Simulation summary

M'-lutetium tantalate, Hf substituting for Lu, 1 in 4 | GAM (remark: doubtful: it includes the strain energy of another functional's geometry) | substitution energy E_sub: 2.48 eV
wolframite-type ScNbO4 [P2/c], Y substituting for Nb, 1 in 4 | DFT (PBEsol) | net μ_spin per cell: 2 Bohr magnetons | maximum spin magnetic moment on a single atom: 0.222 Bohr magnetons
CGe4, (11-20)-oriented film, about 7 Å thick ({110} on the underlying cubic axes) | GAM | work function Φ: 4.42 eV
NaPSe3 [C2/m, No. 12] | revTPSS (remark: doubtful: it includes the strain energy of another functional's geometry) | formation energy per atom: -0.45 eV per atom
Pt3Se4Te2 [Cm, No. 8], nanosheet, 2 layers | vdW-DF3-opt2 (remark: doubtful) | ionization energy: 4.51 eV
MgInAlSe4 [I-4] | r2SCAN+D3(BJ)-ATM | calculated widest band gap in the vicinity of the Fermi level: 2.447 eV | calculated energy gap between occupied and unoccupied states: 2.447 eV
La3Zn2Ga [P4/mmm], Ag substituting for Zn, 1 in 8 | HSE06 hybrid DFT | DOS within ~0.4 eV of EF: 0.736 states/eV per atom
ordered Mg0.5Zn0.5O [P3m1, No. 156], Sn substituting for Zn, 1 in 9 | r2SCAN meta-GGA | cell length a: 3.275 angstrom | c-axis length: 5.239 angstrom | mean distance between the dopant and its 4 nearest neighbours: 2.240 angstrom | change in average atomic volume: 2.932 %